Calculated properties

WPdNi6 in P4/mmm | HSEsol | V/N 11.3 Å³ per atom
Li8In in I4/mmm, on the lattice of Li8Ag | r²SCAN | calculated bandgap energy 0.00 eV
PbCd4Se5 in I4/mmm | r²SCAN | length of lattice vector a 4.121 Å | c-axis length 28.69 Å | density ρ 7.171 g/cm³ | mean nearest-neighbour (NN) spacing 2.815 Å
Pd4Cu3Ga in Cmmm, Cmmm ordering, 33% unlike pairs | r²SCAN (remark: doubtful: it includes the strain energy of another functional's geometry) | configurational energy (I4/mmm ordering taken as zero) 12.54 meV atom⁻¹
Mn3Fe3Pt2Ni2 in P4mm | PBEsol | V/N 12.2 Å³ per atom
Mg4Sn3 in Immm | LDA | V/N 22.9 Å³ per atom
YCr3Ni2 in P6/mmm | PBEsol | V/N 13.7 Å³ per atom
Pt4NiGa in Cmmm, ferromagnetic | r²SCAN (remark: doubtful: it includes the strain energy of another functional's geometry) | enthalpy of formation -0.36 eV atom⁻¹
Pb2Hg2ZnTe5 in I-4m2, constrained to the Cd2Hg2ZnTe5 lattice | mTASK (remark: doubtful) | direction-averaged hole mass mh (harmonic mean) 1.478 m_0
Hf3ZrS5Te3 in P3m1, (0001)-plane biaxial strain: +2.4% | HSE06+D3(BJ) | calculated lowest direct bandgap 0.801 eV
CoNiPt2 in Pmm2 | WC (remark: doubtful: it includes the strain energy of another functional's geometry) | E_rel (reference: Pmmm ordering, 17% unlike pairs) -4.497 meV atom⁻¹
Nb6IrCo in I4/mmm, constrained to the V6IrCo lattice | PBEsol+DMFT | largest screened d-shell local moment in the paramagnetic phase 0.187 Bohr magnetons | instantaneous d-shell moment (maximum over sites) 1.705 Bohr magnetons | quasiparticle mass renormalization 1.137
ScInGaCrO6 in R3 | PBE0 | calculated bandgap energy 4.72 eV
Hf2TlN in R3m | r²SCAN | calculated bandgap energy 0.00 eV
Ca2LaRuO6 in P-1 | HSE06 (remark: doubtful) | enthalpy of formation -2.48 eV atom⁻¹
C5H11NO5 in Cc, at 6 GPa | HSE06+D3 | calculated lowest direct bandgap 6.697 eV
Cs2WI6 in Fm-3m | r²SCAN | calculated bandgap energy 0.00 eV
VTl2F4 in I4/mmm, (110)-plane biaxial strain: -3% | PET-OMat-S (machine-learned potential) | strain-induced change in total energy 6.579 meV atom⁻¹ | average in-plane normal stress (+ tensile, − compressive) -2.035 GPa
LiTiNO in Pmmn | PBEsol | lowest zone-center optical phonon frequency (negative if imaginary) 117.3 cm-1
C10H24Cu2N4O8 in P-1, at 8 GPa | HSE12s (remark: not the ground state; doubtful) | direction-averaged hole mass mh (harmonic mean) 1.714 m_0
C10H8Br2F2Sb2Pt in P-1, (100)-plane biaxial strain: +1% | r2SCAN+D3(BJ) | V/N 13.7 Å³ per atom
CsCd4Bi3 in P4/mmm, uniaxial [110] strain of +2.4% | PBEsol | V/N 32.6 Å³ per atom
Ca4Al2Ge2AsP in Pm, constrained to the Sr4Al2Ge2AsP lattice | HSE06 | calculated bandgap energy 0.82 eV
LaAuO2 in Pnnm | PBEsol | electron effective mass 0.39 m_0
Mg6Pt2Ag in P-3m1 | HSE12s | V/N 17.8 Å³ per atom
Y6WS12 in R-3, (0001)-plane biaxial strain: -0.8% | GLLB-SC | electron effective mass 0.93 m_0
Pb2HgS2Cl2 in C2/m | HSE06 | calculated bandgap energy 3.05 eV
C6F4I2 in P2_1/c, (001)-plane biaxial strain: -1% | DD-r2SCANH | calculated bandgap energy 5.64 eV
MnGe3S2Te2 in R-3m | MACE-MPA-0 (machine-learned potential) | lowest zone-center optical phonon frequency (negative if imaginary) -46.16 cm-1
epsilon-molybdic oxide, (001)-plane biaxial strain: -0.5% | rev-vdW-DF2 | energy at which optical absorption first reaches 10 per micrometre 2.931 eV | reflectivity at 589 nm 23.55 % | n(589 nm) 2.885 | imaginary part of the refractive index at 589 nm 0.000 | n(193 nm) 1.788 | imaginary part of the refractive index at 193 nm 0.992 [expt.: unstrained MoO3 (Pnma): refractive index = 2.3]
L21 Co2MnGa, (001)-plane biaxial strain: +2.4% | PET-OMat-S (machine-learned potential) | V/N 11.8 Å³ per atom
Re3Si in Pm-3n | MACE-MPA-0 (machine-learned potential) | lowest zone-center optical phonon frequency (negative if imaginary) -72.07 cm-1